Relaxed structures from a DFT study of the etch step *Ag + *Cl → AgCl(g) (the Ag is an adatom, and takes Cl from the terrace) on Ag(111) with 0.9 Cl per nm² on its terrace

They can include metastable forms and reference structures, such as a clean host or a free molecule. Learned potentials proposed many of the starting structures, and made any amorphous part.

A molecule (AgCl), relaxed in r2SCAN+rVV10:
2
AgCl
Ag 0.663 -0.901 -0.216
Cl -0.663 0.901 0.216
